Simulation summary

r2SCAN predicts that Na3Mn2US6 [No. 12] has a nearest neighbours (Mn–S) of 2.62 Å, a nearest neighbours (U–S) of 2.63 Å and a nearest neighbours (Na–S) of 2.85 Å. r2SCAN+U gives Zn2Fe3VO8 [No. 12] a bulk over shear modulus of 2.55, a longitudinal sound speed of 7.30 km/s, a transverse sound speed of 3.70 km/s, a mean sound speed of 4.15 km/s, a Debye temperature of 560 K and a minimum lattice thermal conductivity of 1.7 W/(m K). r2SCAN+rVV10 gives InSbSe4 [No. 10] a wavelength (dip in reflectance) of 610 nm and a reflectance (dip in reflectance) of 27 %. r2SCAN predicts that SrPt5Ge3 [No. 63] has a calculated band gap of 0.00 eV. r2SCAN predicts that Sr2Rh3PtGa4 [No. 115] has an interband ε2 (0.5 eV) of 65, an interband ε2 (0.75 eV) of 58, an interband ε2 (1 eV) of 44, an interband ε2 (1.25 eV) of 35, an interband ε2 (1.5 eV) of 26 and an interband ε2 (2 eV) of 16. r2SCAN+rVV10 gives C11H11NO4S [No. 2] a distance to the next valence band of 0.21 eV. r2SCAN+rVV10 gives DySc2In3Te6 [C2/m] a nearest neighbours (Sc–Te) of 2.95 Å, a nearest neighbours (Dy–Te) of 3.05 Å and a nearest neighbours (In–Te) of 3.29 Å. r2SCAN gives Cu3OF5 [No. 2] an elastic constant (C45) of 6.0 GPa, an elastic constant (C46) of 5.5 GPa and an elastic constant (C56) of 13.1 GPa. r2SCAN predicts that Sc3TiCu2 [No. 99] has a colour CIELAB (L*) of 76, a colour CIELAB (a*) of 3, a colour CIELAB (b*) of 8 and a colour CIELAB (C*) of 9. r2SCAN+rVV10 gives Ge3SCl4 [No. 9] a hole mass (along b) of 2.9 m_e, a hole mass (at 2° from c) of 4.3 m_e and a hole mass (at 2° from the normal to the bc plane) of 15 m_e. r2SCAN+rVV10 gives C11H16BNO4 [No. 4] an energy above hull of 142 meV/atom, a cohesive energy of 4.81 eV/atom and a density of 1.37 g/cm³. r2SCAN predicts that Sr3Ni4Sb4 [No. 217] has a wavelength (dip in reflectance) of 600 nm and a reflectance (dip in reflectance) of 40 %.